## Bi4Fe5LaO15 (P1, triclinic)
r2SCAN+U results
magnetic moment: 0.00 μB/atom

## As4Mg2PbSi (I-4, tetragonal)
HSE06 results
computed least direct gap: 1.32 eV

## CaAuP (P63/mmc), (10-13) surface
PBEsol results
surface energy: 0.89 J/m2

## AgAs2Ca (Pnma, orthorhombic)
r2SCAN results
spread of the superconducting gap over the Fermi surface in r2SCAN: 47 %
coherence length without defects in r2SCAN: 163 nm
London penetration depth without defects in r2SCAN: 89 nm
product of λ and the phonons' mean square energy in r2SCAN: 120 meV²
logarithmic mean energy of the phonons that couple in r2SCAN: 11.2 meV

## BiScO4 (Cmmm)
HSE06 results
formation energy: -1.97 eV/atom

## ZnHf4N3 (P63/mmc)
G0W0 from r2SCAN results
lifetime of electrons at 2 eV by G0W0: 7.9 fs
inelastic mean free path of electrons at 2 eV by G0W0: 4.0 nm
inelastic mean free path of electrons at 5 eV by G0W0: 0.8 nm
lifetime of holes at 2 eV by G0W0: 4.2 fs
inelastic mean free path of holes at 2 eV by G0W0: 1.7 nm

## AgBi3O6 (P2/m, monoclinic)
HSEsol results
static dielectric constant: 50.4

## BHo4S3 (R-3m, rhombohedral)
r2SCAN results
shear modulus: 58 GPa
Young's modulus: 145 GPa

## orthorhombic Cr2Mo3O12 (Pbcn)
HSE06, on the structure from r2SCAN+U results
electronic permittivity: 3.59

## Co2FeGa (Fm-3m)
r2SCAN results
share of the positive part of the expansion at 300 K that modes with a negative Grüneisen parameter cancel, by r2SCAN: 0.00 %
mean linear thermal expansion at 300 K in the full quasi-harmonic approximation by r2SCAN: 11.2 10⁻⁶/K

## Mn2Ga5 (P4/mbm)
r2SCAN+DMFT at 600 K with a fixed double counting, paramagnetic, with an assumed rate for phonons results
resistivity at 600 K by DMFT: 159 μΩ cm
paramagnet's Seebeck coefficient at 600 K by DMFT: -3 μV/K

## NiRhSn4 (P4/mmm, tetragonal), (101) surface, ISPIN = 1
r2SCAN results
work function: 4.37 eV

## Ag2HfTe3 (C2/m, monoclinic)
r2SCAN+rVV10 results
bulk modulus: 42 GPa

## B2MoNb (Amm2, orthorhombic), spin-orbit: if heavy
isotropic Eliashberg theory in r2SCAN results
superconducting temperature by isotropic Eliashberg theory in r2SCAN, with any correction for spin-orbit coupling: 3.4 K

## MgCdGe2P4 (I-4)
PBEsol, with HSE06's band energies results
weighted hole mobility, the mobility times the density-of-states mass to the power 3/2: 91 cm²/(V s)
hole mobility in the basal plane, where the crystal is tetragonal, trigonal or hexagonal: 230 cm²/(V s)

## Cs6S4Si (P6_3mc, hexagonal)
r2SCAN+rVV10 results
bulk modulus: 13 GPa